DFT results

[DFT (PBEsol)] PtNa2C6N6 in No. 162 (remark: doubtful: the result may have an error that comes from the set-up or the analysis): average electron effective mass = 3.01 m₀
[DFT (r2SCAN)] PbSrF6 in No. 148, cell parameters taken from BaPbF6: average electron effective mass = 0.73 m₀
[HLE17] MgCd5SSe5 in No. 156: average electron effective mass = 0.17 m₀
[rVV10] C14H12F4At2N2 in P21/c (remark: doubtful: two programs disagree under rVV10): average electron effective mass = 2.64 m₀
[DFT (r2SCAN)] TaSn2AlO6 in No. 225, cell parameters taken from ScSn2TaO6: average electron effective mass = 0.28 m₀
[DFT (r2SCAN)] Y6WS12 in R-3: average electron effective mass = 0.90 m₀
[hybrid DFT (HSE06)] NiSrSO6 in No. 149, (0001) in-plane biaxial strain of -0.5%: average electron effective mass = 2.94 m₀
[DFT (PBEsol)] Zn3Cd2Se5 in No. 119, (001) in-plane biaxial strain of +1.2%: average electron effective mass = 0.07 m₀
[DFT (PBEsol)] GaBa2O3Br in No. 129: average electron effective mass = 0.34 m₀
[EV93] ZnHg3Cd2S6 in No. 8: average electron effective mass = 0.12 m₀
[hybrid DFT (HSE06)] GaCuMg2Se4 in No. 82, at p = 6 GPa: average electron effective mass = 0.19 m₀
[r2SCAN+D3(BJ)] β-KrF2 (remark: doubtful): average electron effective mass = 1.11 m₀
[DFT (PBEsol)] Ba4P2S in No. 227: average electron effective mass = 0.46 m₀
[HLE16] Hg3PbS2Se2 in No. 42: average electron effective mass = 0.64 m₀
[DFT (PBEsol)] icosahedral boron arsenide (B6As), under +1.5% shear between [0001] and [11-20]: average electron effective mass = 0.34 m₀
[DFT (LDA)] PbHg3S4 in P-43m: average electron effective mass = 0.44 m₀
[AK13] Ca2GeAs2 in Cmc21: average electron effective mass = 0.38 m₀
[HLE17] CSe2 in No. 136 (remark: doubtful): average electron effective mass = 1.85 m₀
[rev-vdW-DF2] hexagonal In2ZnS4 in No. 164 (remark: doubtful: the gap is so narrow that the bands may be inverted): average electron effective mass = 0.14 m₀
[DFT (r2SCAN)] Sn2SrBaSe4 in No. 10: average electron effective mass = 0.24 m₀
[r2SCAN+D3(BJ)] C4H10N4O2 in No. 2, at p = 2 GPa (remark: doubtful: the cell may not be fully relaxed): average electron effective mass = 1.64 m₀
[GLLB-SC] Sn2HfS6 in No. 12: average electron effective mass = 0.79 m₀
[DFT (PBEsol)] Al2Ga2B3P7 in No. 160: average electron effective mass = 0.43 m₀
[DFT (PBEsol)] B2Al4As5P in No. 156 (remark: doubtful: the gap is so narrow that the bands may be inverted): average electron effective mass = 0.12 m₀